Computed values

hexagonal ScCuIn(10-10) slab [P-62m], t_film = 19.0 Å | r2SCAN+SOC (remark: doubtful: it includes the strain energy of another functional's geometry) | surface energy per unit area 1.55 J/m^2
α-cadmium diphosphide, iron substitutional on cadmium, Fe doping level: 25% | HSE06 | a-axis length 9.819 angstrom | unit-cell edge length b 5.369 angstrom | lattice constant c 5.152 angstrom | average distance from the dopant site to its 4 nearest neighbors 2.454 angstrom | ΔV_atom/V_atom -3.538 %
rhombohedral TaCoNiSi3(11-20) slab [R3m], t_film = 3.9 Å | HSE12s (remark: doubtful: it includes the strain energy of another functional's geometry) | surface energy per unit area 2.10 J/m^2
tetragonal Y3Pd2(100) slab [P4/mbm], t_film = 15.4 Å | PBEsol | E_vac − E_F 3.44 eV
Ti2Ni [Fd-3m] | HSE12 | DOS near E_F (about ±0.4 eV) 0.227 states/eV per atom
orthorhombic Y2PtZn3 [Pmm2], neutral zinc vacancy (next to 1 Pt and 2 Zn), periodic cell with 24 atoms | r2SCAN+D3(BJ)-ATM | DOS near E_F (about ±0.4 eV) 0.616 states/eV per atom
CaY2Ru [P4/mmm], (110) surface, 12.0 Å film | HISS | theoretical electronic band gap 0.00 eV
tetragonal SnPb2CdS4 [P4/mmm] | BLYP | E_f -0.57 eV/atom
monoclinic Hf5ZrN5 [C2/m], neutral nitrogen vacancy (site 1 of 3), 33-atom simulation cell, with respect to the elemental phases | r2SCAN (remark: doubtful) | formation energy 3.71 eV
triclinic Ta3WTi2C6 [P-1], neutral tantalum vacancy (site 2 of 2), 24-atom simulation cell, with respect to the elemental phases | LDA (remark: doubtful: it includes the strain energy of another functional's geometry) | formation energy 5.20 eV
tetragonal CaZn3Al [I4mm] | r2SCAN+D3(BJ) | volume 18.6 Å^3/atom
tetragonal MoPd6In [P4/mmm], tin substitutional on indium, on 1 of 4 sublattice sites | r2SCAN | DOS near E_F (about ±0.4 eV) 0.547 states/eV per atom | spin polarization around the Fermi energy 39.87 % | net magnetic moment of the simulation cell (spin only) 5.038 Bohr magnetons | maximum atom-resolved spin moment 1.141 Bohr magnetons